DFT results

Q: What does PBEsol on HSE06 geometries give for Cr on the Ti site in antiferrodistortive SrTiO3 (charge 0, spin 1, about C1 symmetry, nucleus: Ti with 6 O at 1.87 to 2.06 Å, 3.86 Å from the atom with the most spin, mean of 2 alike) (remark: hardly checked against measurements for such a metal; some of the distortion may be the host's own)?
A: The isotropic HFCC of titanium-47 is 1.16 MHz and the ⁴⁷Ti anisotropic hyperfine coupling b (A∥ = a + 2b) is 0.06 MHz.

Q: What does HSE06 give for Ti on Hf's site next to interstitial H in HfO2 (Pca21) (charge 0, spin 1/2, about C1 symmetry, nucleus: Ti with 7 O at 2.08 to 2.34 Å and 1 H at 2.30 Å, part of the defect and with the most spin) (remark: transition-metal guests' couplings missed their lab check; much of the isotropic part may be the PAW potential's error; the electron may be partly the host's own; the orbital term is left out, and may be large)?
A: The isotropic HFCC of titanium-47 is 45.3 MHz.

Q: What does DD-PBE0 on HSE06 geometries give for Mg on the Ti site adjacent to F on the O site in rutile TiO2 (P42/mnm) (charge 0, spin 1/2, about C1 symmetry, nucleus: Ti with 5 O at 1.81 to 2.06 Å and 1 F at 2.09 Å, 2.06 Å from the atom with the most spin) (remark: this charge is never the stable one)?
A: The isotropic HFCC of titanium-47 is 3.33 MHz, the ⁴⁷Ti anisotropic hyperfine coupling b (A∥ = a + 2b) is -0.22 MHz, the ⁴⁷Ti quadrupolar coupling constant is 19.2 MHz and the spin density integrated over the atom's Voronoi cell is -0.023 electrons.

Task: estimate the HSE06 result for an O interstitial defect adjacent to Ti on the Si site in 4H-SiC (4H polytype, charge +1, spin 1/2, on the quasi-cubic site of Si, about Cs symmetry, nucleus: Ti with 1 O at 1.93 Å and 5 C at 1.97 to 2.83 Å, part of the defect, 2.35 Å from the atom with the most spin) (remark: transition-metal guests' couplings missed their lab check; much of the isotropic part may be the PAW potential's error; the orbital term is left out, and may be large).
Answer: isotropic HFCC of titanium-47 12.1 MHz

Task: estimate the PBEsol on HSE06 geometries result for Ti on the Hf site in tetragonal HfSiO4 (I41/amd) (charge -2, spin 1, about Cs symmetry, nucleus: Ti with 8 O at 2.12 to 2.71 Å, part of the defect and with the most spin) (remark: transition-metal guests' couplings missed their lab check; much of the isotropic part may be the PAW potential's error; the orbital term is left out, and may be large).
Answer: isotropic HFCC of titanium-47 32.7 MHz

Task: estimate the r2SCAN on HSE06 geometries result for a Ti interstitial defect in zinc-blende GaAs (F-43m) (charge +2, spin 1, about C3v symmetry, nucleus: Ti with 4 Ga at 2.66 to 2.71 Å and 6 As at 2.79 to 2.87 Å, part of the defect and with the most spin) (remark: transition-metal guests' couplings missed their lab check; much of the isotropic part may be the PAW potential's error; the orbital term is left out, and may be large; in a test radical the isotropic part was over 25% off the all-electron value).
Answer: isotropic HFCC of titanium-47 -0.23 MHz

Task: estimate the DD-PBE0 on HSE06 geometries result for Ti on Hf's site next to Y on Hf's site in HfZrO4 (Pc) (polar orthorhombic phase, Hf and Zr in alternate (001) planes, charge 0, spin 1/2, about C1 symmetry, nucleus: Ti with 7 O at 1.87 to 2.35 Å, part of the defect, 2.14 Å from the atom with the most spin) (remark: transition-metal guests' couplings missed their lab check; a lower, rearranged state exists; much of the isotropic part may be the PAW potential's error; the orbital term is left out, and may be large).
Answer: isotropic HFCC of titanium-47 3.29 MHz

Task: estimate the r2SCAN on HSE06 geometries result for Ti on the Al site adjacent to O on the N site in w-AlN (charge -1, spin 3/2, about C1 symmetry, nucleus: Ti with 3 N at 2.06 to 2.21 Å and 1 O at 2.16 Å, part of the defect and with the most spin) (remark: transition-metal guests' couplings missed their lab check; much of the isotropic part may be the PAW potential's error; the orbital term is left out, and may be large; in a test radical the isotropic part was over 25% off the all-electron value).
Answer: isotropic HFCC of titanium-47 -7.77 MHz

Task: estimate the DD-PBE0 on HSE06 geometries result for Ti on the Mg site adjacent to F on the O site in B1 MgO (charge +1, spin 1, about C4v symmetry, nucleus: Ti with 5 O at 2.13 to 2.16 Å and 1 F at 2.24 Å, part of the defect and with the most spin) (remark: transition-metal guests' couplings missed their lab check; much of the isotropic part may be the PAW potential's error; the orbital term is left out, and may be large).
Answer: isotropic HFCC of titanium-47 42.8 MHz

Q: What does HSE06 give for Ti on Ga's site next to Zn on Ga's site in beta-Ga2O3 (C2/m) (charge +1, spin 1/2, on the Ga site with 4 O at a mean 1.84 Å and the Ga site with 6 O at a mean 2.00 Å, about C1 symmetry, nucleus: Ti with 6 O at 1.81 to 2.14 Å, part of the defect, 4.65 Å from the atom with the most spin) (remark: transition-metal guests' couplings missed their lab check)?
A: The isotropic HFCC of titanium-47 is -0.06 MHz and the ⁴⁷Ti anisotropic hyperfine coupling b (A∥ = a + 2b) is -0.04 MHz.